DFT results

the niobium iron boride NbFeB4 (space group P6/mmm, hexagonal) was studied in r2SCAN, where its unscreened plasma energy of the conduction electrons equals 3.09 eV, its lowest plasmon energy equals 23.48 eV, its solar energy absorption of an opaque layer equals 42 %, its visible light transmission (VLT) through a 10 nm film equals 17 % and its average interband contribution to Im(ε) in the 800–2500 nm range equals 38.
Within r2SCAN, the hafnium indium nitride Hf2InN (space group R3m, rhombohedral) is found to have an unscreened plasma energy of the conduction electrons of 4.07 eV, a smallest principal Drude plasma energy ħω_p of 3.17 eV, a lowest plasmon energy of 14.41 eV, a solar energy absorption of an opaque layer of 47 %, a visible light transmission (VLT) through a 10 nm film of 24 % and a width of the hyperbolic region of 0.00 eV.